We ran rev-vdW-DF2 on Ge2 Sb1 Te5 Y1 (space group P3m1) (-0.75% equibiaxial strain in (0001)) and found that its perpendicular strain ε⊥ along the (0001) normal is 0.570 %. When WC-type MoP (-1.2% equibiaxial strain in (0001)) is calculated with DFT-PBEsol, the perpendicular strain ε⊥ along the (0001) normal is 0.794 %. When Be1 Se1 Te1 Zn1 (space group P3m1) (+1.5% equibiaxial strain in (0001)) is calculated with DFT-PBE, the perpendicular strain ε⊥ along the (0001) normal is -0.601 %. We ran DFT-PBEsol on Bi1 In1 Ni1 Zn1 (space group P3m1) (+1% equibiaxial strain in (0001)) and found that its perpendicular strain ε⊥ along the (0001) normal is -0.669 %. When 2H-SnS2 (space group P-3m1) (-0.8% biaxial strain in the (0001) plane) is calculated with PBE+D3(BJ), the perpendicular strain ε⊥ along the (0001) normal is 0.691 %. We ran DFT-r2SCAN on Mo2Ru2CP3 (space group P3m1) (+1.5% biaxial strain in the (0001) plane) and found that its perpendicular strain ε⊥ along the (0001) normal is -1.030 %. We ran rev-vdW-DF2 on GeBiSbTe4 (space group R3m) (+2% biaxial strain in the (0001) plane) and found that its perpendicular strain ε⊥ along the (0001) normal is -2.180 %. We ran DFT-PBE on PtBi2 (space group P31m) (-2% biaxial strain in the (0001) plane) and found that its perpendicular strain ε⊥ along the (0001) normal is 2.637 %.